DFT results

When gaseous Sb(SH)2 (name: bis(sulfanyl)antimony) is calculated with binary-encounter-Bethe (BEB) theory on Hartree-Fock orbitals with an ωB97M-V threshold (remark: not checked against measurements), the k_ion (Maxwellian electrons, kBT = 2 eV) is 8.7e-16 m³/s, the k_ion (Maxwellian electrons, kBT = 3 eV) is 5.3e-15 m³/s, the k_ion (Maxwellian electrons, kBT = 5 eV) is 2.7e-14 m³/s and the k_ion (Maxwellian electrons, kBT = 10 eV) is 1.1e-13 m³/s.

When wurtzite AlN doped with Be on 6.25% of cation sites and charge-compensated by vacancies on 2.08% of the N sites (zero external stress, random alloy modelled by one Al45Be3N47 SQS, no domain walls) is calculated with r2SCAN+rVV10 (remark: not checked against measurements), the piezoelectric tensor element e33 is 1.53 C/m², the piezoelectric tensor element e31 is -0.54 C/m², the piezoelectric tensor element e15 is -0.28 C/m² and the thin-film piezoelectric stress constant e31,f (clamped) is -0.99 C/m².

When NiPd2Te2 (space group No. 72) (structure optimized with r2SCAN, axes chosen so that b > a > c) is calculated with r2SCAN + SOC, the average Fermi velocity is 4.32 ×10⁵ m/s.

We ran PBEsol on r2SCAN geometries on slip by 1/2[1-10] on (111) in AlAs (space group F-43m) (in the glide set) (remark: not checked against measurements) and found that its unstable stacking fault energy γ_usf with in-plane relaxation also allowed is 1296 mJ/m².